| Compound | Method | Remark | Result |
|---|---|---|---|
| isolated Zr adatom at the B-type step (triangular microfacet) on Ru(0001) | RPBE | the same calculation in r2SCAN+rVV10 missed its lab check on barriers | upper-terrace diffusion barrier (hopping) 0.355 eV; edge-diffusion activation barrier at the lower step edge (hop mechanism) 0.250 eV; activation energy for hopping down over the step edge, starting at the upper edge 0.870 eV; saddle-point energy for hopping down the step relative to the terrace-diffusion saddle point 0.736 eV; step-descent barrier by exchange, from the upper step edge 0.641 eV; ES barrier for descent by exchange, E_saddle(step) − E_saddle(terrace) 0.507 eV |
| one Zn adatom at the A step of Cu(111), the step with a square microfacet | RPBE | the same calculation in r2SCAN+rVV10 missed its lab check on barriers | upper-terrace diffusion barrier (hopping) 0.043 eV; edge-diffusion activation barrier at the lower step edge (hop mechanism) 0.209 eV; activation energy for hopping down over the step edge, starting at the upper edge 0.154 eV; saddle-point energy for hopping down the step relative to the terrace-diffusion saddle point 0.092 eV; step-descent barrier by exchange, from the upper step edge 0.376 eV; ES barrier for descent by exchange, E_saddle(step) − E_saddle(terrace) 0.313 eV |
| a single Ag adatom at an A step (with a square microfacet) of Hf(0001) | RPBE | the same calculation in r2SCAN+rVV10 missed its lab check on barriers; the slab's magnetism may be an artefact | upper-terrace diffusion barrier (hopping) 0.128 eV; activation energy for hopping down over the step edge, starting at the upper edge 0.425 eV; saddle-point energy for hopping down the step relative to the terrace-diffusion saddle point 0.433 eV; step-descent barrier by exchange, from the upper step edge 1.180 eV; ES barrier for descent by exchange, E_saddle(step) − E_saddle(terrace) 1.187 eV |
| isolated Co adatom at the B-type step (triangular microfacet) on Ni(111) | r2SCAN+rVV10 | this method missed its lab check on barriers; the adatom is metastable, as it's lower once it enters or rearranges the surface | upper-terrace diffusion barrier (hopping) 0.078 eV; activation energy for hopping down over the step edge, starting at the upper edge 0.743 eV; saddle-point energy for hopping down the step relative to the terrace-diffusion saddle point 0.663 eV; step-descent barrier by exchange, from the upper step edge 0.315 eV; ES barrier for descent by exchange, E_saddle(step) − E_saddle(terrace) 0.236 eV |
| a single Sb adatom at an A step (with a square microfacet) of Ag(111) | PBEsol | the same calculation in r2SCAN+rVV10 missed its lab check on barriers | upper-terrace diffusion barrier (hopping) 0.082 eV; edge-diffusion activation barrier at the lower step edge (hop mechanism) 0.432 eV; activation energy for hopping down over the step edge, starting at the upper edge 0.673 eV; saddle-point energy for hopping down the step relative to the terrace-diffusion saddle point 0.496 eV; step-descent barrier by exchange, from the upper step edge 0.079 eV; ES barrier for descent by exchange, E_saddle(step) − E_saddle(terrace) -0.098 eV |